Simulation summary

Compound	Case	Method	Remark	Result
reactant complex of the gas-phase oxidative addition CoCp(CO) + SiH2Cl2 → Co(SiH2Cl)CpCl(CO)	triplet	ωB97X-V	-	Si-Cl internuclear distance for the bond broken in going from reactants to products 2.06 Å; Si-Cl Mayer bond order (bond broken by the reaction) 1.10; Co-Si bond distance (bond that forms during the reaction) 3.76 Å; Mayer bond order of the Co–Si bond formed in the reaction 0.00; Co-Cl bond distance (bond that forms during the reaction) 2.86 Å; Mayer bond order of the Co–Cl bond formed in the reaction 0.14
gaseous SiCl(NH2)2	name: diamidochlorosilicon	ωB97X-D3(BJ)	-	Si–Cl interatomic distance 2.085 Å; centre-to-ligand Si–N distance 1.714 Å; smallest ∠(Cl–Si–N) 104 deg; widest Cl–Si–N angle 116 deg; N-Si-N bond angle 106 deg
transition state of the gas-phase reaction SiCl(CH3)3 + cyclo[NHSiH2NHSiH2] → Si(CH3)3(cyclo[NSiH2NHSiH2]) + HCl	singlet path; second reactant: a molecular model of a silazane ring of two Si; surface modeled: silicon nitride	ωB97X-D3(BJ)	-	r_Si–Cl (breaking bond) 2.39 Å; MBO of the breaking Si–Cl bond 0.69; r_H–N (breaking bond) 1.02 Å; MBO of the breaking H–N bond 0.85; length of the forming Si–N bond 2.02 Å; Mayer bond order of the forming Si-N bond 0.63
the gas-phase reaction SiCl(CH3)3 + cyclo[NHSiH2NHSiH2] → Si(CH3)3(cyclo[NSiH2NHSiH2]) + HCl	second reactant: a molecular model of a silazane ring of two Si; surface modeled: silicon nitride	ωB97X-D3(BJ)	-	r(Si–Cl) of the reacting bond in the first reactant 2.08 Å; Mayer bond order in reactant 1 of the Si–Cl bond involved in the reaction 1.09; Hirshfeld charge q_Si in reactant 1 0.39 e
insertion SiH2Cl2(g) + SiH2(g) → SiH2ClSiH2Cl(g)	-	ωB97X-D3(BJ)	-	r(Si···Cl) in the product (cleaved bond) 3.53 Å; residual Si···Cl Mayer bond order in the product after cleavage of that bond 0.03; Si-Si distance (new bond in the product) 2.32 Å; Si-Si Mayer bond order (new bond in the product) 0.93; distance between the newly bonded Si and Cl atoms in the product 2.06 Å; Mayer bond order (MBO) of the newly formed Si–Cl bond in the product 1.11
gas-phase reaction SiCl3(CH2CH2CH3) + Si(OH)(NH2)3 → Si(NH2)3(OSiCl2(CH2CH2CH3)) + HCl	second reactant: a molecular model of a silanol on nitride; surface modeled: silicon nitride	ωB97X-D3(BJ)	-	r(Si–Cl) of the reacting bond in the first reactant 2.04 Å; Mayer bond order in reactant 1 of the Si–Cl bond involved in the reaction 1.20; Hirshfeld charge q_Si in reactant 1 0.36 e; bond distance d(H–O) (reactant 2, reacting bond) 0.96 Å; Mayer bond order of the second reactant's reacting hydrogen–oxygen bond 0.94
gas-phase reaction SiCl3(CH2CH2CH3) + cyclo[OSiH2OSiH2] → SiCl2(CH2CH2CH3)(OSiH2OSiH2Cl)	second reactant: a molecular model of a siloxane ring of two Si; surface modeled: silica	ωB97X-D3(BJ)	-	r(Si–Cl) of the reacting bond in the first reactant 2.04 Å; Mayer bond order in reactant 1 of the Si–Cl bond involved in the reaction 1.20; Hirshfeld charge q_Si in reactant 1 0.36 e; bond distance d(Si–O) (reactant 2, reacting bond) 1.68 Å; Mayer bond order of the second reactant's reacting silicon–oxygen bond 1.06; reaction-site Si charge in the second reactant from Hirshfeld population analysis 0.5 e
gas-phase ligand-exchange TS for NbCl5 + SiH2I2 → NbCl4I + SiH2ClI	singlet path	ωB97X-D3(BJ)	-	length of the forming Si–Cl bond 2.29 Å; Mayer bond order of the forming Si-Cl bond 0.70
intermediate in the aqueous cleavage of the Si-Cl bond of Si(OSiH3)2(OH)-Cl (a cluster model of SiO2 with leftover Cl) by water (helped by HF)	3 further explicit waters, etchant at 1 mol/L, associative path; at this point: adduct	B3LYP-D4/C-PCM	-	Si-Cl bond distance (bond to the leaving group) 2.351 Å
product complex for the gas-phase ligand-exchange reaction ZrCl4 + Si2H6 → ZrHCl3 + SiH3SiH2Cl	singlet	ωB97X-D3(BJ)	-	Si-Cl bond distance (bond that forms during the reaction) 2.11 Å; Mayer bond order of the Si–Cl bond formed in the reaction 0.94
intermediate in the aqueous cleavage of the Si-Cl bond of Si(OSiH3)3-Cl (a cluster model of SiO2 with leftover Cl) by water (helped by HF)	3 further explicit waters, etchant at 1 mol/L, associative path; at this point: adduct	B3LYP-D4/C-PCM	-	Si-Cl bond distance (bond to the leaving group) 2.343 Å
saddle point for the gas-phase MoO2Cl2 + Si2H6 → MoO2(SiH3)Cl + SiH3Cl silylation reaction	singlet path	ωB97X-D3(BJ)	-	length of the forming Si–Cl bond 2.42 Å; Mayer bond order of the forming Si-Cl bond 0.59
gas-phase ligand-exchange TS for WOCl4 + Si2H6 → WH(O)Cl3 + SiH3SiH2Cl	singlet path	ωB97X-D3(BJ)	-	length of the forming Si–Cl bond 2.46 Å; Mayer bond order of the forming Si-Cl bond 0.51
protonolysis reaction SiH2Cl2(g) + (CH3)3CNH2(g) → SiH2ClNHC(CH3)3(g) + HCl(g)	-	ωB97X-D3(BJ)	-	r(Si–Cl) of the reacting bond in the first reactant 2.04 Å; Mayer bond order in reactant 1 of the Si–Cl bond involved in the reaction 1.18; Hirshfeld charge q_Si in reactant 1 0.35 e; bond distance d(H–N) (reactant 2, reacting bond) 1.02 Å; Mayer bond order of the second reactant's reacting hydrogen–nitrogen bond 0.99
gas-phase TS connecting the reactants WCl5 and SiH(OSiH3)3 with the products WHCl4 and SiCl(OSiH3)3	doublet path; second reactant: a molecular model of a hydride; surface modeled: silica	ωB97X-D3(BJ)	-	length of the forming Si–Cl bond 2.36 Å; Mayer bond order of the forming Si-Cl bond 0.61
the transition state of the gas-phase silylation MoOCl3 + Si2H6 → MoO(SiH3)Cl2 + SiH3Cl	doublet path	ωB97X-D3(BJ)	-	length of the forming Si–Cl bond 2.46 Å; Mayer bond order of the forming Si-Cl bond 0.47
gas-phase abstraction TS for SiHCl3 + H → SiHCl2 + HCl	doublet path	ωB97X-D3(BJ)	-	r_Si–Cl (breaking bond) 2.29 Å; MBO of the breaking Si–Cl bond 0.75; length of the forming H–Cl bond 1.93 Å; Mayer bond order of the forming H-Cl bond 0.24
saddle point for the gas-phase TiCl4 + Si2Cl6 → Ti(SiCl3)Cl3 + SiCl4 silylation reaction	singlet path	ωB97X-D3(BJ)	-	length of the forming Si–Cl bond 2.17 Å; Mayer bond order of the forming Si-Cl bond 0.85
gaseous SiCl(OH)⁻	doublet, anion of: chloro(hydroxo)silicon	ωB97X-D3(BJ)	-	Si–Cl interatomic distance 2.280 Å; Si–O interatomic distance 1.725 Å; ∠Cl–Si–O 95 deg
the transition state of the gas-phase reaction SiCl3(CH2CH2CH3) + SiH(OSiH3)3 → Si(OSiH3)3(SiCl2(CH2CH2CH3)) + HCl	singlet path; second reactant: a molecular model of a hydride; surface modeled: silica	ωB97X-D3(BJ)	-	r_Si–Cl (breaking bond) 2.82 Å; MBO of the breaking Si–Cl bond 0.31; r_H–Si (breaking bond) 1.75 Å; MBO of the breaking H–Si bond 0.29; length of the forming Si–Si bond 2.64 Å; Mayer bond order of the forming Si-Si bond 0.49
the reactant complex of the gas-phase oxidative addition Ru(cymene) + SiH2Cl2 → Ru(SiH2Cl)(cymene)Cl	triplet; cymene: p-cymene	ωB97X-V	-	Si-Cl internuclear distance for the bond broken in going from reactants to products 2.05 Å; Si-Cl Mayer bond order (bond broken by the reaction) 1.15; Ru-Si bond distance (bond that forms during the reaction) 5.22 Å; Mayer bond order of the Ru–Si bond formed in the reaction 0.00; Ru-Cl bond distance (bond that forms during the reaction) 5.78 Å; Mayer bond order of the Ru–Cl bond formed in the reaction 0.00
product complex for the gas-phase ligand-exchange reaction HfCl4 + Si2H6 → HfHCl3 + SiH3SiH2Cl	singlet	ωB97X-D3(BJ)	-	Si-Cl bond distance (bond that forms during the reaction) 2.12 Å; Mayer bond order of the Si–Cl bond formed in the reaction 0.94
the transition state of the gas-phase ligand exchange SiHCl3 + SiH(CH3)3 → SiH2Cl2 + SiCl(CH3)3	singlet path	ωB97X-D3(BJ)	-	r_Si–Cl (breaking bond) 2.35 Å; MBO of the breaking Si–Cl bond 0.67; r_Si–H (breaking bond) 1.75 Å; MBO of the breaking Si–H bond 0.33; length of the forming Si–H bond 1.54 Å; Mayer bond order of the forming Si-H bond 0.60
the transition state of the gas-phase protolysis SiHCl3 + (CH3)2NNH2 → SiHCl2NHN(CH3)2 + HCl	singlet path	ωB97X-D3(BJ)	-	r_Si–Cl (breaking bond) 2.89 Å; MBO of the breaking Si–Cl bond 0.31; r_H–N (breaking bond) 1.10 Å; MBO of the breaking H–N bond 0.71; length of the forming Si–N bond 1.84 Å; Mayer bond order of the forming Si-N bond 0.90
gaseous SiCl(OMe)	name: chloro(methoxo)silicon	ωB97X-D3(BJ)	-	Si–Cl interatomic distance 2.111 Å; Si–O interatomic distance 1.624 Å; ∠Cl–Si–O 103 deg
the gas-phase oxidative addition RhCl(CO) + SiH2Cl2 → Rh(SiH2Cl)Cl2(CO)	-	ωB97X-D3(BJ)	-	r(Si···Cl) in the product (cleaved bond) 3.24 Å; residual Si···Cl Mayer bond order in the product after cleavage of that bond 0.00; distance between the newly bonded Rh and Si atoms in the product 2.25 Å; Mayer bond order (MBO) of the newly formed Rh–Si bond in the product 0.96; distance between the newly bonded Rh and Cl atoms in the product 2.27 Å; Mayer bond order (MBO) of the newly formed Rh–Cl bond in the product 0.99
gaseous SiCl4(PMe3)	-	PBE0-D3(BJ)	-	Si-Cl bond distance, center to ligand 2.108 Å; Si-P bond distance, center to ligand 2.394 Å; IAO atomic charge at the Si centre 0.98 e; q(Si) of the central atom from Bader analysis 2.86 e
gas-phase TS connecting the reactants WCl5 and Si(OH)(OSiH3)3 with the products W(OH)Cl4 and SiCl(OSiH3)3	doublet path; second reactant: a molecular model of a lone silanol; surface modeled: silica	ωB97X-D3(BJ)	-	length of the forming Si–Cl bond 2.34 Å; Mayer bond order of the forming Si-Cl bond 0.60
reactant complex (RC) of the silylation RhCl(CO)2(g) + Si2Cl6(g) → Rh(SiCl3)(CO)2(g) + SiCl4(g)	singlet	ωB97X-D3(BJ)	-	Si-Cl bond distance (bond that forms during the reaction) 3.16 Å; Mayer bond order of the Si–Cl bond formed in the reaction 0.09
silyl-transfer reaction SiHCl3 + Si2Cl6 → SiHCl2SiCl3 + SiCl4 in the gas phase	-	ωB97X-D3(BJ)	-	r(Si–Cl) of the reacting bond in the first reactant 2.03 Å; Mayer bond order in reactant 1 of the Si–Cl bond involved in the reaction 1.22; Hirshfeld charge q_Si in reactant 1 0.35 e; length of the Si-Si bond of the second reactant that undergoes reaction 2.31 Å; Mayer bond order of the reacting Si–Si bond in the second reactant 0.90; reaction-site Si charge in the second reactant from Hirshfeld population analysis 0.24 e
homogeneous gas reaction in which CuI oxidatively adds SiH2Cl2 to afford Cu(SiH2Cl)ClI	-	ωB97X-D3(BJ)	a species has a lower, rearranged form; a species is a high-lying triplet, not what would really form	r(Si···Cl) in the product (cleaved bond) 3.44 Å; residual Si···Cl Mayer bond order in the product after cleavage of that bond 0.09; distance between the newly bonded Cu and Si atoms in the product 2.33 Å; Mayer bond order (MBO) of the newly formed Cu–Si bond in the product 0.68; distance between the newly bonded Cu and Cl atoms in the product 2.11 Å; Mayer bond order (MBO) of the newly formed Cu–Cl bond in the product 0.94
the second transition state in the aqueous cleavage of the Si-Cl bond of SiCl3-Cl by HF	3 further explicit waters, etchant at 1 mol/L, associative path; at this point: Si-Cl breaks	B3LYP-D4/C-PCM	-	Si-Cl bond distance (bond to the leaving group) 2.725 Å; absolute value of the imaginary frequency 132 cm-1